Computed values

Within r²SCAN+SOC, orthorhombic CuCsS (Cmcm, No. 63) (remark: doubtful: it includes the strain energy of another functional's geometry) is found to have a formation energy per atom of -0.9 eV atom⁻¹.

orthorhombic TiSi₂C₃ (Imm2, No. 44) was studied in PBEsol, where its formation energy per atom equals -0.1 eV atom⁻¹.

Within r2SCAN, monoclinic MoW₃Ge₂Si₆ (C2/m, No. 12) is found to have a formation energy per atom of -0.2 eV atom⁻¹.

Within r2SCAN, rhombohedral In₆NP₄As (R3, No. 146) is found to have a formation energy per atom of -0.3 eV atom⁻¹.

monoclinic Mo₃Ta (C2/m, No. 12) was studied in r2SCAN, where its formation energy per atom equals -0.1 eV atom⁻¹.

monoclinic Ga₂MgSr₂As₄ (C2/m, No. 12) was studied in OFR2 (remark: doubtful: it includes the strain energy of another functional's geometry), where its formation energy per atom equals -0.8 eV atom⁻¹.

SeO2 (Pmc21) was studied in MACE-MPA-0+D3(BJ) (machine-learned potential), where its formation energy per atom equals -0.9 eV atom⁻¹. As measured, SeO2 (P42/mbc) has a formation enthalpy of -56.4 kcal/mol (298 K).

Within r²SCAN+D3(BJ), a 2D form of trigonal AlGaSeS (P3m1, No. 156) (1 layer) is found to have a formation energy per atom of -0.8 eV atom⁻¹.

tetragonal TiHf₂Ge₂ (P4/mbm, No. 127) was studied in r²SCAN+SOC (remark: doubtful: it includes the strain energy of another functional's geometry), where its formation energy per atom equals -0.7 eV atom⁻¹.

monoclinic GaZn₂Rh (P2₁/m, No. 11) was studied in PBEsol, where its formation energy per atom equals -0.4 eV atom⁻¹.

TaPt4Zn3 (P4/mmm) was studied in PBEsol, where its formation energy per atom equals -0.6 eV atom⁻¹.

monoclinic Zn₂Ag₂Au₃ (C2/m, No. 12) was studied in MACE-MPA-0 (machine-learned potential), where its formation energy per atom equals -0.1 eV atom⁻¹.